Calculated properties

crystal & system & method & remark & result \\
\hline
an adlayer of atomic O on Si-terminated C54-TiSi2(111) & 1.36 nm² cell & r2SCAN+rVV10//rev-vdW-DF2 & not checked against measurements & mean formation energy per adsorbate (0.7 per nm², against O2(g)) -3.60 eV \\
adlayer of tmm on Ru(10-15) & 1.35 nm² cell, tmm: trimethylenemethane & optB88-vdW//rev-vdW-DF2 & a forced packing, past saturation & mean formation energy per adsorbate (4.4 per nm², against CH4(g) and H2(g)) 3.12 eV; mean formation energy per adsorbate (5.2 per nm², against CH4(g) and H2(g)) 3.76 eV \\